Computed values

compound, space group, method, result
MoSi2-type Au2Al, I4/mmm, r2SCAN, net magnetization 0.00 μ_B/atom
Ni4Pt5Al9, P-3m1, PBE, K_0 170 GPa
AcICl3, P-1, HSE06, calculated band gap E_g 2.69 eV
Li4SbO5, P-1, "a learned potential, on a structure that the potential relaxed and DFT didn't", "V_MLIP (MLIP-relaxed geometry, not DFT-relaxed) 9.07 Å3/atom; ΔE_f with both energy and relaxation from an ML potential instead of DFT -1.951 eV/atom; MLIP energy above competing phases (MLIP-relaxed structure, no DFT relaxation) 79 meV per atom"
KAlMo2O8, P-3m1, r2SCAN, net magnetization 0.00 μ_B/atom
BeSiP2, I-42d, HSE06, calculated band gap E_g 1.85 eV
NaEu3N, P6_3/mmc, r2SCAN, E_form -0.48 eV/atom
Sc(OH)2Br, P2_1/c, r²SCAN+rVV10, average volume per atom 14.5 Å3/atom